Computed values

Compound, Space group, Case, Theory, Remark, Result
Al5Mo, R-3c, -, DFT-r2SCAN, not checked against measurements, share of the projected density of states at the Fermi level (Al s orbitals) 10 %; share of the projected density of states at the Fermi level (Al p orbitals) 44 %; share of the projected density of states at the Fermi level (Al d orbitals) 4 %; share of the projected density of states at the Fermi level (Mo s orbitals) 1 %; share of the projected density of states at the Fermi level (Mo p orbitals) 1 %; share of the projected density of states at the Fermi level (Mo d orbitals) 41 %
amorphous In-Ga oxide (In:Ga = 3:1), -, "O atom (bonded to 3 In and 1 Ga at 1.86 to 2.53 Å), defect-free, quenched sample 4", r2SCAN with semicore states, such values missed their lab check; a learned potential made the glass, quadrupole coupling C_Q of ¹⁷O 1.83 MHz
Ir(111) with one fcc-bound O atom per four top-layer Ir atoms (2×2 periodicity), -, "surface Ir atom (bonded to H and 9 Ir, and to Si of the adsorbate; 1.1 Å below the adsorbate-free surface's top heavy atom; one of 2 alike) beside reacted SiH3Cl (split into ClSi (on Ir and O), 2 × H (on Ir) and OH (with O from the slab, with no bond to the surface)), coverage 0.98 × 10¹⁴ cm⁻²", r2SCAN ΔSCF on r2SCAN+rVV10 geometries, "its lab check passed, but had no case like this; other products may be lower", "core-level Ir 4f7/2 binding energy (from the Fermi level, calibrated to one measured line) 60.71 eV; core-level Ir 4f7/2 binding-energy shift (relative to the substrate's own line) -0.10 eV; initial-state part of the Ir 4f7/2 shift (relative to the substrate's own line) -0.41 eV; final-state (screening) part of the Ir 4f7/2 shift (relative to the substrate's own line) 0.31 eV"
hafnium mononitride, "Fm-3m, no. 225", "random substitution of hafnium by silicon, 6% of Hf sites, equivalent to 2.9 per 100 total lattice sites", DFT-PBEsol, -, density of states at the Fermi level 0.29 states/(eV atom)
NiAl, Pm-3m, "F trapped at a vacancy of Al, F next to 2 Al, one Ni atom moved from its own site to a site of Al", DFT-r2SCAN, -, vibrational energy ħω of F in the fixed host (lowest of three modes) 21 meV; vibrational energy ħω of F in the fixed host (middle of three modes) 30 meV; vibrational energy ħω of F in the fixed host (highest of three modes) 34 meV
clean tungsten (110) surface, -, "reaction Ru(tmm)(CO)3 → Ru(tmm)(CO)3* (between the inhibitors; Ru(tmm)(CO)3 = tricarbonyl(trimethylenemethane)ruthenium) at a full inhibitor layer of (dimethylamino)trimethylsilane (bound by SiMe3(NMe2) → SiC5H14N* + ½ H2; 2.0 per nm²), cell footprint 1.48 nm²", optB88-vdW//r2SCAN+rVV10, not checked against measurements; the top may be a constrained point on the way into the layer, transition-state energy (relative to the separated reactants) 1.20 eV; activation barrier (from the adsorbed state) 1.72 eV
clean amorphous Al2O3 surface, -, "Cl atom (bonded to Al, and to Al of the surface) of intact adsorbed AlMe2Cl, coverage 0.90 × 10¹⁴ cm⁻²", r2SCAN+rVV10, "one small patch, and a learned potential made the glass; at best metastable, as a reacted form is lower", bond length Cl-Al 2.41 Å; bond length Cl-Al (to the surface) 2.25 Å; height above the adsorbate-free surface's top heavy atom 2.0 Å
"2×1-reconstructed Si(001), otherwise H-terminated", -, "reaction BH2* + H* → BH* + H2(g) (elimination from an adsorbed fragment; the group's H leaves with the other site's H) at the two atoms of one dimer (Si-BH2 and Si-H), cell cross-section 2.36 nm² parallel to the surface", rev-vdW-DF2//r2SCAN+rVV10, not checked against measurements, "reaction energy (to the separated products, at the best site found) 1.43 eV"
perovskite-structured SrZrO3, -, "(111) film at 0% biaxial strain, space group Pnma, pseudocubic axes a ≤ b ≤ c", PBEsol on r2SCAN+rVV10 geometries, not checked against measurements, mean Born effective charge of Sr along a 2.45 e; mean Born effective charge of Sr along b 2.51 e; mean Born effective charge of Sr along c 2.51 e; mean Born effective charge of Zr along a 5.95 e; mean Born effective charge of Zr along b 5.93 e; mean Born effective charge of Zr along c 5.93 e
the reaction Mo((CH3)3CN)2(N(CH3)2)2(g) + 6 HCHO(g) → Mo(s) + 4 C2H2(g) + 4 HCN(g) + 6 CO(g) + 15 H2(g), -, -, RPBE//rev-vdW-DF2, "this method missed its lab check, putting depositions too far uphill", electronic reaction energy 20.06 eV; reaction free energy with each gas at 1 bar (200 °C) 2.11 eV; reaction free energy with each gas at 1 bar (300 °C) -0.89 eV; reaction free energy with each gas at 1 bar (400 °C) -3.92 eV
the gas-phase ion-pair formation e⁻ + SiH3(CH2tBu) → SiH3⁻ + CH2tBu⁺ (rearranged) + e⁻, -, -, r2SCAN-D4//ωB97X-D3(BJ), not checked against measurements, thermochemical threshold energy at 0 K 8.48 eV
gaseous IrCl, -, name: iridium monochloride, ωB97M-V without VV10//ωB97X-D3(BJ), -, dipole moment 3.44 D
Ga-Zn-O in the amorphous phase (Ga:Zn at. ratio 1:5), -, "O atom (bonded to 1 Ga and 3 Zn; 2.91 Å from the defect) at an O vacancy holding one H (charge +1; as H on metal; the missing O was bonded to 2 Ga and 1 Zn; nearest metals Ga at 1.7 Å, Zn at 1.8 Å, Ga at 3.0 Å, Zn at 3.5 Å and Zn at 3.5 Å)", DFT-r2SCAN, such values missed their lab check; a learned potential made the glass; includes a lasting rearrangement of the glass, quadrupole coupling C_Q of ¹⁷O 2.07 MHz; field-gradient asymmetry η 0.42
Ga-Zn-O in the amorphous phase (Ga:Zn at. ratio 2:1), -, "O atom (bonded to 3 Ga; 2.53 Å from the defect) at interstitial H (charge -1; as H on metal; nearest metals Ga at 1.7 Å, Ga at 1.8 Å, Ga at 3.2 Å, Ga at 3.3 Å and Ga at 3.6 Å)", LAK on r2SCAN geometries, such values missed their lab check; a learned potential made the glass; usually not the lowest form at this charge; includes a lasting rearrangement of the glass, quadrupole coupling C_Q of ¹⁷O 5.60 MHz
CO on θ-TaN(0001) capped by one full layer of NH standing in for the next N layer, -, 1.12 intact molecules per nm², r2SCAN+rVV10, an idealized termination; a bond of the surface opens, shortest bond from adsorbate C to surface N 1.22 Å; largest change in C-O bond length on adsorption 0.042 Å
Wulff-shaped particle of cubic (Fm-3m) ZrO2, -, "bare, from bulk and surface energies alone", PBEsol on r2SCAN+rVV10 geometries, the same calculation in r2SCAN+rVV10 missed its lab check; rests on films that keep their phase only while their symmetry is held; rough under about 2 nm, equivalent sphere diameter below which it is more stable than the monoclinic (P21/c) phase (at that phase's density) 1.8 nm